formula  system  method  remark  transition-state level, with the zero of energy at the separated reactants [eV]  activation barrier relative to the adsorbed state [eV]  change in transition-state energy due to the inhibitor (inhibited − uninhibited, most favorable site on each) [eV]
Cu (111), bare  reaction Ru(EtCp)(NC4H4) → C11H12NRu* + H* (by C-H scission; Ru(EtCp)(NC4H4) = (ethylcyclopentadienyl)(pyrrolyl)ruthenium) at a full inhibitor layer of aniline (bound by aniline → C6H6N* + ½ H2; 5.4 per nm²), less one molecule per cell,, supercell area of 1.48 nm²  r2SCAN+rVV10  not checked against measurements; the top may be a constrained point on the way into the layer  1.69  2.29  1.71